When In substituting for Zn in Sc2RuZn2 (space group I4/mmm) (1 in 10) is calculated with DFT-r2SCAN, the lattice parameter along the a axis is 3.227 Å, the c-axis lattice parameter is 16.65 Å, the ⟨d_NN⟩ (dopant site, 4-fold coordination) is 2.775 Å and the volumetric strain based on volume per atom is 2.358 %.